Calculated properties

With LAK on r2SCAN geometries, we obtain for an In atom (bonded to 6 O; 3.57 Å from the defect) at interstitial H (charge -1; as a hydroxyl; nearest metals Ga at 2.5 Å, In at 2.6 Å, In at 2.8 Å, In at 2.8 Å and In at 3.1 Å) in low-density a-InGaZnO4 model with ρ = 5.24 g·cm⁻³ (remark: such values missed their lab check, which had only other elements; a learned potential made the glass; metals trap two of the electrons, and in HSE06 such forms are almost never as stable as charge +1; the sign means little, as η is near 1) a ¹¹⁵In quadrupolar coupling constant C_Q of 186 MHz.